Computed values

trigonal V2PdAgS4 (P-3m1), (11-20) slab, thickness t = 4.7 Å by r²SCAN+rVV10 => work function 4.91 eV
HfTaSe (P4/nmm), sheet, 2 layers by rVV10 => work function 4.19 eV
orthorhombic Ta2MoN3 (Pmc21), neutral nitrogen vacancy defect (Vac_N) (next to 2 Mo and 3 Ta), 24-atom supercell, referenced to the pure elements by OFR2 (remark: doubtful: it includes the strain energy of another functional's geometry) => defect formation energy 2.21 eV
rhombohedral CoPtNiAl (R3m), (11-20) slab, thickness t = 8.1 Å by r²SCAN => net moment 0.61 μB per atom
triclinic YNiZn11 (P-1), neutral nickel-on-zinc antisite defect (Ni_Zn) (next to 1 Ni, 2 Y and 9 Zn), periodic cell with 26 atoms by HISS => density of states within about 0.4 eV of the Fermi level 0.317 states/eV per atom
hexagonal Ca5Ir3O12 (P-62m), substitutional hafnium on the calcium site (Hf_Ca) (7-fold site), site fraction 1/10 by HSE (remark: doubtful: the average over energy may be far from the value at the Fermi level itself, and can even change the other way) => density of states within about 0.4 eV of the Fermi level 0.294 states/eV per atom
monoclinic Rb2SiS3 (C2/m), substitutional germanium on the silicon site (Ge_Si), site fraction 1/6 by PBE0 => theoretical widest gap near the Fermi level 4.466 eV, theoretical gap between filled and empty levels 4.466 eV
tetragonal Pt8Ge (I4/mmm) by r²SCAN+SOC (remark: doubtful: it includes the strain energy of another functional's geometry) => energy of formation -0.06 eV per atom
orthorhombic silver(I) nitrate (P21212) by TASK => theoretical band gap 3.03 eV
orthorhombic Mg8Pt2Bi3 (Cmmm) by HSE (remark: doubtful: it includes the strain energy of another functional's geometry) => energy of formation -0.43 eV per atom
hexagonal Ti6CuAlGa (P-6) by HSE => theoretical band gap 0.00 eV
monoclinic TaMo4S10 (Cm), neutral sulfur vacancy defect (Vac_S) (site 5 of 10), periodic cell with 30 atoms by r²SCAN+SOC => density of states within about 0.4 eV of the Fermi level 0.235 states/eV per atom
tetragonal Ca2Pt3AuGe4 (P-4m2), neutral interstitial gold (Au_i), periodic cell with 30 atoms by r²SCAN => density of states within about 0.4 eV of the Fermi level 0.386 states/eV per atom
monoclinic Ti5Zn2Ga5 (C2/m) by optPBE-vdW => density of states within about 0.4 eV of the Fermi level 0.623 states/eV per atom
rhombohedral Ca4Mg3 (R-3), (10-10) slab, thickness t = 8.6 Å by GGA-PBEsol => density of states within about 0.2 eV of the Fermi level 1.007 states/eV per atom
Nb3Se4 (P63/m), P substituting for Se (6-fold site), 1 in 24 by SOGGA11 => density of states within about 0.4 eV of the Fermi level 0.451 states/eV per atom